{"formula": "hydroxylated α-cristobalite SiO2(101) (single silanols, 4.9 OH/nm²)", "case": "band of the O-H stretch of weakly hydrogen-bonded OH bonded to Si (one mode per cell) at the reacting site before the step O-SiMe3* + ZnEt2 → O-ZnEt* + SiMe3Et (earlier: SiMe3(NMe2) binds at O-H and loses NMe2 as HNMe2), simulation cell of 1.6 nm²", "xc": "rev-vdW-DF2", "mean bond distance of the stretching bonds [Å]": 0.976}
{"formula": "β-Si3N4(0001) with 6.0 NH2/nm² and 6.0 NH/nm²", "case": "band of the antisymmetric Si-C stretch of CH3 bonded to Si (mixed with the rock of CH3 bonded to Si; 2 modes per cell) at the reacting site after the step N-H* + SiMe3Cl → N-SiMe3* + HCl, simulation cell of 1.5 nm²", "xc": "DFT (PBEsol)", "remark": "the product may have lower forms", "mean bond distance of the stretching bonds [Å]": 1.878}
{"formula": "amorphous InGaZnO4 with 6.9 OH/nm²", "case": "band of the O-H stretch of OH bonded to Ga (the higher in wavenumber of 2 such; one mode per cell) at the reacting site after the step O-GaMe2* + H2O → O-GaMe(OH)* + CH4 (earlier: GaMe3 binds at O-H and loses Me as CH4), simulation cell of 1.2 nm²", "xc": "r2SCAN+rVV10", "remark": "one small patch, and a learned potential made the glass; the product may have lower forms", "mean bond distance of the stretching bonds [Å]": 0.963, "longitudinal Cartesian force constant between the bonded atoms [eV/Å²]": 49.9}
{"formula": "bare Cu(111)", "case": "band of the symmetric Si-C stretch of CH3 bonded to Si (one mode per cell) at the reacting site after the step SiMe3(NMe2) → SiMe3* + NMe2*, 0.9 nm² cell", "xc": "rev-vdW-DF2", "remark": "the product may have lower forms", "mean bond distance of the stretching bonds [Å]": 1.904}
{"formula": "otherwise H-covered Si(110)", "case": "band of the antisymmetric Ge-H stretch of GeH3 bonded to Ge (2 modes per cell) at the reacting site after the step GeH4(g) → GeH3* + H* (at two bonded surface atoms (bare Ge and bare Ge)), 1.3 nm² cell", "xc": "r2SCAN+rVV10", "remark": "the product may have lower forms", "mean bond distance of the stretching bonds [Å]": 1.528, "longitudinal Cartesian force constant between the bonded atoms [eV/Å²]": 15.8}
{"formula": "bare Mo(110)", "case": "band of the C-H stretch of CH3 bonded to two Mo and Pt (the 3rd highest in wavenumber of 3 such; one mode per cell) at the reacting site after the step Pt(MeCp)Me3 → Pt(MeCp)Me2* + Me*, 1.1 nm² cell", "xc": "r2SCAN+rVV10", "remark": "other bonds also changed, which the equation doesn't show; the product may have lower forms", "mean bond distance of the stretching bonds [Å]": 1.164, "longitudinal Cartesian force constant between the bonded atoms [eV/Å²]": 14.5}
{"formula": "pristine Ir(111) slab", "case": "band of the antisymmetric C-H stretch of CH3 bonded to N (the 2nd highest in wavenumber of 3 such; 8 modes per cell) at the reacting site after the step Hf(NMe2)4 → Hf(NMe2)3* + NMe2*, simulation cell of 1.0 nm²", "xc": "DFT (PBEsol)", "remark": "the product may have lower forms", "mean bond distance of the stretching bonds [Å]": 1.108}
{"formula": "bare α-Al2O3(0001)", "case": "band of the antisymmetric Al-O stretch of O bonded to three Al and Mo (mixed with the Al-F stretch of F bonded to Al and Mo; the lower in wavenumber of 2 such; one mode per cell) at the reacting site after the step MoF6 → MoF5* + F*, 1.4 nm² cell", "xc": "r2SCAN+rVV10", "remark": "the product may have lower forms", "mean bond distance of the stretching bonds [Å]": 1.857, "longitudinal Cartesian force constant between the bonded atoms [eV/Å²]": 7.6}
{"formula": "hydroxylated monoclinic HfO2(001) (bridging OH density 7.6 nm⁻²)", "case": "band of the O-H stretch of OH bonded to two Hf (one mode per cell) at the reacting site after the step O-H* + MoO2Cl2 → O-MoO2Cl* + HCl, simulation cell of 1.1 nm²", "xc": "rev-vdW-DF2", "remark": "the product may have lower forms", "mean bond distance of the stretching bonds [Å]": 0.970}
{"formula": "pristine Cu2O(111)", "case": "band of the Cu-O stretch of O bonded to three Cu and Hf (mixed with the symmetric Hf-O stretch of O bonded to three Cu and Hf; the higher in wavenumber of 2 such; one mode per cell) at the reacting site after the step HfCl4 → HfCl3* + Cl*, simulation cell of 1.2 nm²", "xc": "r2SCAN+rVV10", "remark": "another termination may be more stable; the product may have lower forms", "mean bond distance of the stretching bonds [Å]": 1.918, "longitudinal Cartesian force constant between the bonded atoms [eV/Å²]": 6.8, "proportion of the band due to the named motion [%]": 51}
{"formula": "ruthenium(0001) carrying a quarter monolayer of oxygen in hcp hollows, (2×2)", "case": "band of the antisymmetric C-H stretch of CH3 bonded to Al and Ru (one mode per cell) at the reacting site after the step AlMe3 → AlMe2* + Me*, simulation cell of 1.0 nm²", "xc": "r2SCAN+rVV10", "remark": "the product may have lower forms", "mean bond distance of the stretching bonds [Å]": 1.098, "longitudinal Cartesian force constant between the bonded atoms [eV/Å²]": 29.4}
{"formula": "GaN(10-10), with one NH2 on each top Ga and one H on each top N", "case": "band of the symmetric N-H stretch of weakly hydrogen-bonded NH2 bonded to Ga (2 modes per cell) at the reacting site before the step N-H* + SiMe3(NMe2) → N-SiMe3* + HNMe2, 1.0 nm² cell", "xc": "rev-vdW-DF2", "mean bond distance of the stretching bonds [Å]": 1.029}